Within DFT-PBEsol, AsSbSeTe2 in C2 (at 2 GPa) is found to have a V/N of 26.3 Å³/atom.
Within DFT-HSE06, Cs2UI6 in P-3m1 is found to have a maximum spin magnetic moment on a single atom of 2.082 μ_B.
Within DFT-r2SCAN, InCuSrS3 in Cmcm (uniaxial strain ∥ [001]: -1.5%) is found to have a V/N of 20.7 Å³/atom.
Ti5Ge3Se in P6_3/mcm was studied in N12, where its density of states N(E) averaged over approximately EF ± 0.4 eV equals 0.605 states/eV per atom.
Within DFT-r2SCAN, NiCa2N2 in C2/m (uniaxial strain ∥ [010]: +0.5%) is found to have an a of 10.69 Å, a lattice parameter b of 4.940 Å, a c of 6.777 Å, a crystallographic density Dx of 3.678 g/cm3, an average distance from each atom to its closest neighbor of 2.042 Å and a shortest center-to-vertex distance in the Ni coordination polyhedron of 1.819 Å.
WFeCo4Al2 in R-3m was studied in MACE-MPA-0 (machine-learned potential), where its B0 equals 238 GPa.
Within mBEEF, PdCo in Pm-3m (remark: doubtful: the run may have ended in a false, metastable or unconverged electronic or spin state) is found to have a formation energy from the elements of 0.18 eV per atom.
CS14 in R-3m (at 6 GPa) was studied in HSE06+D3(BJ), where its lowest ω_opt(Γ) (< 0 if imaginary) equals 36.48 cm-1.
Within DFT-HSE06, a free-standing 2D crystal of Ge2Bi2Se5 is found to have an electron affinity (EA) of 4.80 eV.
Within DFT-HSE06, In2Rh4HfSi in P4/mmm (under biaxial strain of +2% in the (001) plane, other dimensions fixed) is found to have a calculated electronic band gap of 0.00 eV.
AuRbCs4O2Se in P4/mmm was studied in RS-DDH, where its calculated lowest direct bandgap equals 3.265 eV.
B8 aluminum phosphide (-0.75% biaxial strain parallel to (11-20)) was studied in PET-OMAD-S (machine-learned potential), where its V/N equals 15.8 Å³/atom.